Simulation summary

LDA predicts that Au₂SiSe₃ (space group Cc, no. 9) has a formation energy of -0.12 eV/atom. AM05 predicts that BeZnCd₄Se₆ (space group Cm, no. 8) (remark: doubtful: it includes the strain energy of another functional's geometry) has a formation energy of -0.61 eV/atom. PET-OMAD-S (machine-learned potential) gives BeAg₂SnTe₄ (space group I4̄2m, no. 121) a formation energy of -0.11 eV/atom. BEEF-vdW predicts that AgTaTe₃ (space group Cmcm, no. 63) (remark: doubtful: it includes the strain energy of another functional's geometry) has a formation energy of -0.17 eV/atom. LDA gives CdGaAsS (space group R3m, no. 160) a formation energy of -0.50 eV/atom. WC gives InGa₂B₂As₅ (space group R3m, no. 160) (remark: doubtful: it includes the strain energy of another functional's geometry) a formation energy of 0.08 eV/atom. r²SCAN+rVV10 predicts that Cu₃MoAs₂ (space group P4̄m2, no. 115) has a formation energy of 0.00 eV/atom. rVV10 predicts that SnPt₂S₂Te₄ (space group C2/m, no. 12) has a formation energy of -0.37 eV/atom. N12 gives beta-V2N (space group P-31m) a formation energy of -0.95 eV/atom. As measured, it has a formation enthalpy of -264.5 kJ/mol (298 K). r²SCAN+rVV10 predicts that Mn3Si (space group Fm-3m) (remark: doubtful: it includes the strain energy of another functional's geometry) has a formation energy of -0.15 eV/atom. As measured, Mn3Si (Fm-3m) has a formation enthalpy of -136.8 kJ/mol. WC predicts that ZnSc₂Zr (space group P4/mmm, no. 123) has a formation energy of -0.20 eV/atom. PBEsol predicts that LaTlS₂ (space group R3̄m, no. 166) has a formation energy of -1.50 eV/atom. vdW-DF3-opt2 predicts that Hf₃Sc₂Zn (space group P4/mmm, no. 123) has a formation energy of -0.03 eV/atom. HSE06 predicts that Fe₅Ni (space group P4/mmm, no. 123) (remark: not the ground state) has a formation energy of -0.05 eV/atom. vdW-DF3-opt2 predicts that La6Al3ZnCd2 (space group Cmmm) has a formation energy of -0.36 eV/atom. r2SCAN gives VMo₂S₄ (space group C2/m, no. 12) (remark: not the ground state) a formation energy of -0.98 eV/atom.